With PBE+U, we obtain for CdV3TmO8 (space group Cc) a cell parameter a of 6.104 angstrom, a b lattice parameter of 10.62 angstrom, a cell length c of 10.14 angstrom and a β (conventional cell) of 90.60 deg.
Calculations on WSrBa2O6 (space group R-3) (uniaxial strain ∥ [0001]: +1%) with r2SCAN yield a cell parameter a of 6.119 angstrom, a cell length c of 14.78 angstrom, a volumetric mass density of 6.673 g/cc, a mean nearest-neighbour distance of 2.139 angstrom, a shortest center-to-vertex distance in the Ba coordination polyhedron of 2.698 angstrom and a first-shell Ba bond distance (max.) of 3.128 angstrom.
With PBE, we obtain for stannite SnZnCu2S4 ((001) biaxial strain, ε = +0.8%) a cell parameter a of 5.511 angstrom, a cell length c of 10.87 angstrom, a volumetric mass density of 4.423 g/cc, a mean nearest-neighbour distance of 2.351 angstrom, a shortest center-to-vertex distance in the Zn coordination polyhedron of 2.381 angstrom and a first-shell Zn bond distance (max.) of 2.381 angstrom. In the lab, unstrained SnZnCu2S4 (kesterite, I-42m) shows a = 5.427, c = 10.848 Å (powder, X-ray diffraction) and a density of 4.54 g/cm³ (powder, measured density, not X-ray, direct density measurement).
Calculations on AuScH2F2 (space group R3m) (P = 3 GPa) with PBE+D3(BJ) yield a cell parameter a of 3.263 angstrom, a cell length c of 24.48 angstrom, a volumetric mass density of 6.223 g/cc, a mean nearest-neighbour distance of 1.915 angstrom, a shortest center-to-vertex distance in the F coordination polyhedron of 1.831 angstrom and a first-shell F bond distance (max.) of 2.334 angstrom.
With PBE+D3(BJ), we obtain for AlBNP (space group P-6m2) ((0001) biaxial strain, ε = -0.75%) a cell parameter a of 3.137 angstrom, a cell length c of 6.490 angstrom, a volumetric mass density of 2.485 g/cc, a mean nearest-neighbour distance of 1.811 angstrom, a shortest center-to-vertex distance in the N coordination polyhedron of 1.811 angstrom and a first-shell N bond distance (max.) of 1.811 angstrom.
Calculations on CoRh (space group P-6m2) with PBE yield a cell parameter a of 2.656 angstrom, a cell length c of 4.200 angstrom, a volumetric mass density of 10.47 g/cc and a mean nearest-neighbour distance of 2.600 angstrom.
With PBE, we obtain for InB3P4 (space group R3m) (P = 3 GPa) a cell parameter a of 3.151 angstrom, a cell length c of 39.69 angstrom, a volumetric mass density of 3.958 g/cc, a mean nearest-neighbour distance of 2.026 angstrom and an average distance from the P site to its first coordination shell of 1.939 angstrom.
With PBE+D3(BJ), we obtain for alpha-Bi2Se3 ((0001) biaxial strain, ε = +2%) a cell parameter a of 4.228 angstrom, a cell length c of 27.78 angstrom, a volumetric mass density of 7.585 g/cc, a mean nearest-neighbour distance of 2.922 angstrom, a shortest center-to-vertex distance in the Bi coordination polyhedron of 2.882 angstrom and a first-shell Bi bond distance (max.) of 3.085 angstrom. Experimentally, unstrained Bi2Se3 (R-3m) has a = 4.14 Å. Experimentally, unstrained Bi2Se3 (paraguanajuatite, R-3m) has a density of 7.68 g/cm³ (single crystal).